With HSEsol, we obtain for Ni₄Ru₅CoRh₂ (space group Cm) (remark: doubtful: it includes the strain energy of another functional's geometry) an enthalpy of mixing ΔH_mix from the Amm2 end members RhCo₃Ni₂ and RhRu₃Ni₂ of -81.96 meV/atom.